DFT results

When Cr at the [12̄10](101̄2) STGB in hcp Ru (tilt axis [12̄10], boundary plane (101̄2)) (one solute atom per 0.69 nm²) is calculated with RPBE (remark: the same calculation in r2SCAN missed its lab check), the solute segregation energy to the lowest-energy site from a substitutional site in bulk Ru (negative if bound) is -0.45 eV.
We ran ωB97M-V/SMD//B3LYP-D4 on the aqueous oxidation of the Ge-Ge bond of Ge(GeH3)(SiH3)(OH)-GeH3 (a cluster model of SiGe) by HO2⁻ (3 further explicit waters, etchant at 1 mol/L, one-step oxidation) (remark: this method missed its lab check; the change with temperature is unreliable; ωB97M-V's barriers for Ge and SiGe are far above those from measured etch rates) and found that its free energy of activation ΔG_act (80 °C, max. rise from reactants or any prior minimum) is 92.4 kJ mol⁻¹ and its decadic logarithm of the Eyring–Polanyi rate per bond in s⁻¹ at 80 °C with etchant at 1 mol dm⁻³ is -0.8.
We ran transition-state theory on r2SCAN+rVV10 on the reaction Ru(tmm)(CO)3 → Ru(tmm)(CO)2* + CO (Ru(tmm)(CO)3 = tricarbonyl(trimethylenemethane)ruthenium) at a full inhibitor layer of butanethiol (bound by BuSH + OH* → C4H9S* + H2O; 3.0 per nm²), less one molecule per cell, on hydroxylated m-ZrO₂(1̄11) slab carrying 4.5 bridging OH per nm² (1.33 nm² cell, gas at 10 Pa) (remark: not checked against measurements; from a constrained structure, not a true saddle; other bonds change too; the constraint may raise the top; with estimated vibrations) and found that its log10 of the net turnover frequency in s⁻¹ at 150 °C, neglecting competing reactions is -12.6, its log10 of the net turnover frequency in s⁻¹ at 250 °C, neglecting competing reactions is -10.4 and its log10 of the net turnover frequency in s⁻¹ at 350 °C, neglecting competing reactions is -8.8.
When interstitial Cu in amorphous SiOCN containing 11% H (Fermi level at mid-gap) is calculated with HSE06 on r2SCAN geometries (remark: not checked against measurements; the glass is a bond-switching model), the most stable charge state is 1 e.
When the initial uptake of MoCl5 with no inhibitor on clean (111) surface of rhodium in comparison with amorphous SiO₂ bearing 4.1 OH per square nanometer (precursor at 10 Pa) is calculated with transition-state theory on rev-vdW-DF2//r2SCAN+rVV10 (no better than guessing on published processes) (remark: this method missed its lab check on sticking probabilities; first steps on ideal surfaces, not a film's selectivity; one patch of a glass that a learned potential made; the slab has a lower form; this approach missed its lab check on selectivity; uptake on Rh(111) may be too high; uptake on SiO2 may be too low), the log10 of the ratio of the uptake rate on Rh(111) to that on SiO₂ at 250 °C is 2.0, the log10 of the ratio of the uptake rate on Rh(111) to that on SiO₂ at 400 °C is 2.5 and the log10 of the ratio of the uptake rate on Rh(111) to that on SiO₂ at 550 °C is 2.8.
We ran PBEsol on r2SCAN geometries on a W_{Ti} center in TiN (Fm3̄m, #225) (remark: not checked against measurements) and found that its heat of solution of tungsten (references: bulk W and bulk Ti) is 3.41 eV.
We ran r²SCAN on Si (Fd-3m) (in compression along [100], other stresses relaxed) and found that its elastic strain energy per atom under a compressive strain of 0.8% is 0.5 meV/atom, its elastic strain energy per atom under a compressive strain of 2% is 3.4 meV/atom, its elastic strain energy per atom under a compressive strain of 4% is 13.3 meV/atom, its elastic strain energy per atom under a compressive strain of 6% is 29.6 meV/atom, its elastic strain energy per atom under a compressive strain of 8% is 51.5 meV/atom and its elastic strain energy per atom under a compressive strain of 10% is 78.3 meV/atom.
We ran ωB97X-D3(BJ) on the gas-phase abstraction Pt(CH3)2(cod) + CH3 → Pt(CH2)(CH3)(cod) + CH4 (cod: 1,5-cyclooctadiene) and found that its entropy of reaction at 298 K and 1 bar is -1.6 J/(mol K) and its ΔZPE of reaction is 5.3 kJ mol⁻¹.
When a Nᵢ center in monoclinic HfO₂ is calculated with DD-RSH-CAM (remark: a lower state may be missing; the guest may have taken a host atom's site; a further charge may be stable; this method missed its lab check), the minimum stable charge state is -3 e.
We ran r2SCAN+rVV10 on the reaction Ga(CH3)3(g) → Ga(CH3)2* + CH3* (dissociative adsorption; Ga(CH3)2 goes to the N atom and CH3 to the Ga atom) at two bonded surface atoms (bare Ga and bare N) on clean GaN(11-20) (1.14 nm² cell) (remark: this method missed its lab check on barriers; a lower path may exist; no saddle was found) and found that its activation energy relative to the initial point of the path is 0.00 eV.
We ran LAK on r2SCAN geometries on an In atom (bonded to 6 O at 2.11 to 2.39 Å) in amorphous InGaZnO4 (cooled at 3 K/ps) (defect-free, quenched sample 3) (remark: such values missed their lab check, which had only other elements; a learned potential made the glass; the sign means little, as η is near 1) and found that its ¹¹⁵In quadrupole coupling C_Q (eQV_zz/h) is 200 MHz.
We ran rev-vdW-DF2 on Br in place of one Mo atom in the top plane of the Mo(110) surface (Br relaxes off the site) (remark: this method missed its lab check on pure metals) and found that its substitution energy ΔE_sub (Br source: HBr gas minus 0.5 H₂, Mo sink: solid Mo) is -1.32 eV and its segregation energy relative to the equivalent site 4.4 Å below the surface (negative if this site is favored) is -4.64 eV.
When the B–Hg pair (neutral atoms, isolated) (lowest electronic state found, relative to the separate atoms) is calculated with scalar-relativistic r2SCAN (remark: not checked against measurements), the pair potential V(r) at r = 0.5 Å is 655.8 eV, the pair potential V(r) at r = 0.6 Å is 378.3 eV, the pair potential V(r) at r = 0.7 Å is 222.5 eV, the pair potential V(r) at r = 0.8 Å is 132.6 eV, the pair potential V(r) at r = 0.9 Å is 80.87 eV and the pair potential V(r) at r = 1 Å is 50.45 eV.
We ran rev-vdW-DF2//r2SCAN+rVV10 on the reaction N(surface) + 3 HF(g) → 3 F(surface) + NH3(g) on rearranged form of amorphous Si3N4 with F and NH, after replacing 2.6 N per nm² by 3 F each (1.16 nm² cell) (remark: not checked against measurements; a rebuilt layer, which a real surface needn't reach; its edge-sharing tetrahedra may be unusually reactive; one patch of a glass that a learned potential made) and found that its average ΔE of reaction over the coverage range from zero to the present coverage is -3.82 eV and its mean energy of reaction for raising the coverage from 1.7 per nm² to this value is -3.52 eV.
When the Sc–Ru pair (neutral atoms, isolated) (lowest electronic state found, relative to the separate atoms) is calculated with scalar-relativistic r2SCAN (remark: not checked against measurements), the pair potential V(r) at r = 0.25 Å is 9598.6 eV, the pair potential V(r) at r = 0.3 Å is 6399.4 eV, the pair potential V(r) at r = 0.35 Å is 4310.0 eV, the pair potential V(r) at r = 0.4 Å is 2996.3 eV, the pair potential V(r) at r = 0.45 Å is 2155.2 eV and the pair potential V(r) at r = 0.5 Å is 1586.9 eV.
We ran B2GP-PLYP-D3(BJ)//ωB97X-D3(BJ) on the gas-phase dissociative ionization e⁻ + 4-ClC6H4NH2 → C6H6N (SMILES Nc1cc[c]cc1) + Cl⁺ + 2 e⁻ (parent molecule: 4-chloroaniline) (remark: this method's mean absolute error is over its lab check's limit) and found that its thermochemical onset at 0 K is 17.07 eV.
When a 5-layer stack of WSe2 in AbA CaC AcA CbC BcB stacking (sites lettered from the bottom, anions in capitals) is calculated with r2SCAN+rVV10 (remark: not checked against measurements), the Γ-point valence band edge referenced to the upper vacuum level is -5.096 eV, the layer-resolved VBM weight (layer 1, numbered bottom to top) is 4 %, the layer-resolved VBM weight (layer 2, numbered bottom to top) is 18 %, the layer-resolved VBM weight (layer 3, numbered bottom to top) is 34 %, the layer-resolved VBM weight (layer 4, numbered bottom to top) is 35 % and the layer-resolved VBM weight (layer 5, numbered bottom to top) is 10 %.
We ran PBEsol on C hopping between interstitial positions in Cu (path: the lowest for long-range travel) (remark: this method missed its lab check) and found that its migration barrier at a hydrostatic volumetric strain of -1.5% is 1.201 eV, its migration barrier at a hydrostatic volumetric strain of +1.5% is 1.144 eV, its migration energy at -2% biaxial strain in the (111) plane for the most favorable orientation is 1.000 eV, its migration energy at +2% biaxial strain in the (111) plane for the most favorable orientation is 0.960 eV, its lowest migration barrier over all orientations with uniaxial stress along [100] giving -1% strain is 1.113 eV and its lowest migration barrier over all orientations with uniaxial stress along [100] giving +1% strain is 1.139 eV.
When wurtzite GaN with Sc on 25% of the cation sites ((0001) film at +2% biaxial strain, one quasi-random Ga36Sc12N48 cell) is calculated with r²SCAN (remark: not checked against measurements), the k_t² is 12.4 %.
When the gas-phase reaction SiH3Me + NH3 → SiH2Me(NH2) + H2 is calculated with PBE0-D3(BJ), the transition-state imaginary wavenumber (magnitude) is 1295 cm-1, the length of the N-H bond being cleaved at the first-order saddle point is 1.185 Å, the length of the Si-H bond being cleaved at the first-order saddle point is 1.907 Å, the H-H distance of the forming bond at the TS is 1.178 Å and the internuclear distance of the partially formed Si-N bond in the activated complex is 1.884 Å.
When solid La(C11H17)3 (C11H17 has SMILES CCc1c(C)c(C)[c-](C)c1C) (molecular crystal, space group P-1, 2 formula units per primitive cell) is calculated with rev-vdW-DF2 (remark: this method missed its lab check on differences between like compounds; this functional's sublimation energies depend on the pseudopotentials), the electronic sublimation energy (no vibrational corrections) is 175.7 kJ mol⁻¹, the latent heat of sublimation at 298 K, estimated by subtracting 2RT from the static energy is 170.8 kJ mol⁻¹, the E_coh (relative to isolated molecules at the in-crystal geometry) is 180.6 kJ mol⁻¹ and the ΔE_intra (crystal conformation → relaxed gas-phase conformation) is -4.9 kJ mol⁻¹.
When one Kr atom in amorphous SiO2 of low density is calculated with PBE0-D3(BJ) on r2SCAN+rVV10 geometries (remark: not checked against measurements; the glass is a bond-switching model), the insertion energy at the most favorable site (from the gas phase, negative when bound, median across 5 cells) is -0.29 eV.
We ran r2SCAN-D4//ωB97X-D3(BJ) on the SnBr₃ + Br⁻ channel of DEA to gaseous SnBr₄ (remark: not checked against measurements) and found that its thermochemical onset at 0 K is -0.44 eV.
When gaseous GeH3(tBu) (name: (tert-butyl)germane) is calculated with ωB97X-D3(BJ), the central atom–ligand distance d(Ge–H) is 1.541 Å, the central atom–ligand distance d(Ge–C) is 1.966 Å, the angle C-Ge-H is 110 deg and the H–Ge–H angle is 109 deg.
We ran RPBE//rev-vdW-DF2 on HCN* → CH* + N* on Rh(111) precovered with 2.0 CN/nm² (1.01 nm² cell) (remark: any barrier to entering the layer is left out) and found that its ETS relative to the gas-phase reactant is 0.16 eV.
We ran r²SCAN on interstitial O₂ in a-InGaZnO with In:Ga:Zn = 5:1:3 (at a site beside a void where it rests at charge 0 as a triplet O2 molecule, with O bonded to no metal, and O bonded to no metal, Fermi level at the conduction band minimum, against O2 gas) (remark: a learned potential made the glass; not checked against measurements, and a related check on crystals missed; without dispersion; one site in one model; includes a lasting rearrangement of the glass) and found that its formation energy in charge state -2 is 0.35 eV.
We ran detailed balance with unit sticking on RPBE//rev-vdW-DF2 on PH₃ on the Al/Ni-terminated (110) surface of NiAl (remark: the same calculation in rev-vdW-DF2 missed its lab check on binding energies) and found that its log10 of the rate constant for desorption in s⁻¹ at 200 °C is 11.6, its log10 of the rate constant for desorption in s⁻¹ at 300 °C is 12.2 and its log10 of the rate constant for desorption in s⁻¹ at 400 °C is 12.6.
When the gas-phase dissociative ionization e⁻ + MoO2Cl(OtBu) → MoOCl(OtBu) + O⁺ + 2 e⁻ is calculated with ωB97M-V//ωB97X-D3(BJ) (remark: not checked against measurements), the thermochemical onset at 0 K is 19.86 eV.
When the exchange reaction GeCl₄(g) + Si₂H₆(g) → GeHCl₃(g) + SiH₃SiH₂Cl(g) is calculated with ωB97X-D3(BJ), the length of the new silicon–chlorine bond in the second reaction product is 2.06 Å, the Si-Cl Mayer BO (bond formed, product 2) is 1.11 and the Hirshfeld charge of the reaction-site Si atom in the second product is 0.25 e.
We ran RPBE on rescaled rev-vdW-DF2 geometries on a single Al_Si defect 4.4 Å beneath the Si-terminated (111) surface of C54-TiSi₂ (axes a < b < c) (remark: the same calculation in rev-vdW-DF2 missed its lab check on pure metals; the clean surface is partly reconstructed) and found that its substitutional formation energy E_form (Al supplied by solid aluminum, Si removed to solid silicon) is 0.28 eV.
When an O atom (bonded to 1 In, 2 Ga and 1 Zn at 1.82 to 2.26 Å) in amorphous In-Ga-Zn oxide (In:Ga:Zn = 3:1:2) (defect-free, quenched sample 2) is calculated with LAK on r2SCAN geometries (remark: such values missed their lab check; a learned potential made the glass), the electric quadrupole coupling constant C_Q of the O-17 nucleus is -2.91 MHz.
When gaseous IF3 (name: iodine trifluoride) is calculated with ωB97M-V//ωB97X-D3(BJ) (remark: not checked against measurements), the VIE is 11.28 eV, the first adiabatic ionization energy is 11.10 eV, the vertical electron affinity (VEA) is 1.34 eV, the adiabatic electron affinity is 2.69 eV and the vertical electron detachment energy of the anion is 4.05 eV.